[HSE06] diamond cubic Si, point defect Ag_Si, charge +1, spin 1, about Cs symmetry, nucleus: Si with 3 Si at 2.33 to 2.35 Å and 1 Ag at 2.49 Å, with the most spin (remark: the ground state is unsure; the isotropic part lacks core polarization): principal ²⁹Si hyperfine value (smallest in size) = -30.4 MHz, principal ²⁹Si hyperfine value (middle in size) = -31.4 MHz, principal ²⁹Si hyperfine value (largest in size) = -90.2 MHz